DFT results

HSE06 on r2SCAN geometries predicts that an H atom (neighbours Ga at 1.71 Å (which has 3 O), Ga at 1.75 Å (3 O); nearest O at 2.78 and 2.83 Å) at an O vacancy holding two H (charge +2; as one H on metal and a hydroxyl; the missing O was bonded to 2 Ga and 1 Zn; nearest metals Ga at 1.8 Å, Ga at 1.9 Å, Zn at 2.5 Å, Zn at 3.9 Å and Ga at 3.9 Å) in amorphous-phase InGaZnO4 (remark: such values missed their lab check, which had only other elements; a learned potential made the glass) has a C_Q(²H) of 0.071 MHz and an EFG asymmetry parameter η of 0.24.